First-principles data

Crystal, System, Functional, Remark, Shortest lattice constant [Å], Middle lattice constant [Å], Longest lattice constant [Å], Volume per formula unit [Å³], Largest displacement from an ideal site [Å]
brookite TiO2 with 4 Si for Ti in 8 formula units, "one quasi-random cell, stress-free, space group P1", r²SCAN+rVV10, not checked against measurements; the brookite cell's phonons weren't tested, 4.906, 5.187, 8.759, 27.85, 0.22
α-PbO2-type TiO2 with 1 La for Ti and 1 F for O in 16 formula units, "lowest arrangement found, stress-free, space group P1", r²SCAN+rVV10, not checked against measurements; the α-PbO2-type cell is partly reconstructed; the α-PbO2-type cell's phonons weren't tested, 4.615, 4.959, 5.540, 31.69, 0.56
anatase TiO2 with 2 Hf for Ti in 8 formula units, "one quasi-random cell, stress-free, space group C2/m", r²SCAN+rVV10, not checked against measurements, 3.822, 3.827, 9.818, 35.90, 0.14
α-PbO2-type TiO2 with 2 Mg for Ti and 2 O vacancies in 8 formula units, "lowest arrangement found, stress-free, space group P1", r²SCAN+rVV10, not checked against measurements; the α-PbO2-type cell is probably only metastable; the α-PbO2-type cell is partly reconstructed; the α-PbO2-type cell's phonons weren't tested, 4.837, 5.065, 5.076, 30.64, 1.05
"anatase TiO2:Ga,Sb (1 Ga and 1 Sb at Ti sites, 8-formula-unit cell)", "minimum-energy configuration among those examined, no residual stress, sp. gr. P-42m", r²SCAN+rVV10, not checked against measurements, 3.779, 3.779, 9.696, 34.61, 0.07
anatase TiO2 with 4 In for Ti and 2 O vacancies in 8 formula units, "lowest arrangement found, stress-free, space group C2/m", r²SCAN+rVV10, not checked against measurements; the anatase cell is partly reconstructed, 3.592, 4.001, 10.727, 37.34, 1.24
brookite TiO2 with 4 Al for Ti and 4 Sb for Ti in 8 formula units, "lowest arrangement found, stress-free, space group Pca21", r²SCAN+rVV10, not checked against measurements; the brookite cell's phonons weren't tested, 5.138, 5.426, 9.081, 31.65, 0.12
α-PbO2-type TiO2 with 1 Sn for Ti in 16 formula units, "stress-free, space group C2", r²SCAN+rVV10, not checked against measurements; the α-PbO2-type cell's phonons weren't tested, 4.548, 4.904, 5.517, 30.77, 0.11
α-PbO2-type TiO2 supercell (16 formula units) containing 2 Er on the Ti sublattice and 1 oxygen vacancy, "lowest-energy configuration found, zero stress, space group P1", r²SCAN+rVV10, not checked against measurements; the α-PbO2-type cell is partly reconstructed; the α-PbO2-type cell's phonons weren't tested, 4.625, 4.993, 5.501, 31.74, 0.62
α-PbO2-type TiO2 supercell (12 formula units) containing 2 Al on the Ti sublattice and 1 oxygen vacancy, "SG P1, 1 SQS cell, unstressed", r²SCAN+rVV10, not checked against measurements; the α-PbO2-type cell's phonons weren't tested, 4.509, 4.888, 5.462, 30.09, 0.42
8-formula-unit cell of α-PbO2-phase TiO2 containing 3 Ga and 3 Ta in place of Ti atoms, "SG P1, 1 SQS cell, unstressed", r²SCAN+rVV10, not checked against measurements; the α-PbO2-type cell's phonons weren't tested, 4.616, 4.937, 5.550, 31.62, 0.23
α-PbO2-type TiO2 supercell (8 formula units) containing 4 F on the O sublattice and 1 titanium vacancy, "lowest-energy configuration found, zero stress, space group P1", r²SCAN+rVV10, not checked against measurements; the α-PbO2-type cell's phonons weren't tested, 4.552, 4.930, 5.518, 30.96, 0.24
GeO2 (structure type: anatase), "SG I41/amd, σ_ij = 0", r²SCAN+rVV10, not checked against measurements, 3.705, 3.705, 9.021, 30.96, 0.00
anatase TiO2 with 2 Ce for Ti in 8 formula units, "one quasi-random cell, stress-free, space group P-1", r²SCAN+rVV10, not checked against measurements; the anatase cell is partly reconstructed, 3.725, 3.845, 10.607, 37.32, 1.24
Y-doped anatase TiO2 with 1 Y on the Ti sublattice and 1 Li at interstitial sites per 8 f.u., "lowest-energy configuration found, zero stress, space group P1", r²SCAN+rVV10, not checked against measurements, 3.791, 3.873, 9.968, 36.59, 0.66
16-formula-unit cell of α-PbO2-phase TiO2 containing 1 N and 1 F in place of O atoms, "lowest-energy configuration found, zero stress, space group P1", r²SCAN+rVV10, not checked against measurements; the α-PbO2-type cell's phonons weren't tested, 4.540, 4.898, 5.507, 30.61, 0.24
"(P, N) co-doped anatase TiO2 (2 P_Ti + 2 N_O in 8 f.u.)", "lowest-energy configuration found, zero stress, space group P21", r²SCAN+rVV10, not checked against measurements, 3.721, 3.721, 9.881, 33.98, 1.00
anatase TiO2 with 1 Ti replaced by Hf in a supercell of 16 formula units, "SG P-4m2, σ_ij = 0", r²SCAN+rVV10, not checked against measurements, 3.788, 3.788, 9.601, 34.44, 0.10
BaZrO3 crystallizing in the ilmenite structure type, "SG R-3, σ_ij = 0", r²SCAN+rVV10, not checked against measurements; the ilmenite-type cell's phonons weren't tested, 5.756, 5.756, 16.945, 81.03, 0.22
"anatase TiO2:In,Sb (4 In and 4 Sb at Ti sites, 8-formula-unit cell)", "minimum-energy configuration among those examined, no residual stress, sp. gr. I-4m2", r²SCAN+rVV10, not checked against measurements, 3.950, 3.950, 10.549, 41.15, 0.24
defect pyrochlore KNbO3, "stress-free, space group Cc", r²SCAN+rVV10, not checked against measurements; the defect-pyrochlore cell's phonons weren't tested, 10.571, 10.576, 10.586, 73.97, 0.13
α-PbO2-type TiO2 supercell (8 formula units) containing 2 Dy on the Ti sublattice and 1 oxygen vacancy, "lowest-energy configuration found, zero stress, space group P1", r²SCAN+rVV10, not checked against measurements; the α-PbO2-type cell is probably only metastable; the α-PbO2-type cell is partly reconstructed; the α-PbO2-type cell's phonons weren't tested, 4.702, 5.102, 5.413, 32.36, 0.95
"anatase TiO2:La,Sb (1 La and 1 Sb at Ti sites, 8-formula-unit cell)", "lowest-energy configuration found, zero stress, space group P1", r²SCAN+rVV10, not checked against measurements, 3.781, 3.861, 10.433, 38.07, 0.76
"PbZrO3 (hexagonal, 4H polytype)", "stress-free, space group Cc", r²SCAN+rVV10, not checked against measurements; the 4H hexagonal cell's phonons weren't tested, 5.916, 6.101, 10.203, 80.51, 1.28